Q: What does DFT-PBE give for PbSi4Ge5 in I-4m2 (under biaxial strain of +2% in the (001) plane, other dimensions fixed)?
A: The density of states N(E) averaged over approximately EF ± 0.2 eV is 0.066 states/eV per atom, the strain energy per atom is 8.363 meV per atom and the mean in-plane stress (negative in compression) is 2.674 GPa.

Task: estimate the DFT-r2SCAN result for Hf3Ru2CoAs3 in Amm2.
Answer: density of states N(E) averaged over approximately EF ± 0.2 eV 0.462 states/eV per atom

Task: estimate the DFT-PBE result for Hf2ZrTi2N5 in Cm (-2.4% biaxial strain in the (010) plane).
Answer: density of states N(E) averaged over approximately EF ± 0.2 eV 0.385 states/eV per atom and mean in-plane stress (negative in compression) -16.62 GPa

Task: estimate the DFT (LDA) result for Ta3Ag3Sn2 in P4mm.
Answer: density of states N(E) averaged over approximately EF ± 0.2 eV 0.543 states/eV per atom